DFT results

HSE06 hybrid DFT gives a substitutional Cl impurity at the C site complexed with a substitutional P impurity at the C site (Cl_{C}–P_{C}) in 4H-SiC (space group P63mc, no. 186) (4H polytype, q = -1, S = 1/2, C(h)–C(k) pair, ≈C1 point group) (remark: probably depends on the cell's size) a total net spin on carbon atoms of 0.28 electrons, a total net spin on chlorine atoms of 0.02 electrons, a total net spin on phosphorus atoms of 0.00 electrons and a total net spin on silicon atoms of 0.70 electrons.
DD-PBE0 on HSE06 geometries gives a substitutional Li atom (Li_{C}) in cubic diamond (C) (q = 0, S = 3/2, approximately C_3v symmetry) a total net spin on carbon atoms of 2.69 electrons and a total net spin on lithium atoms of 0.31 electrons.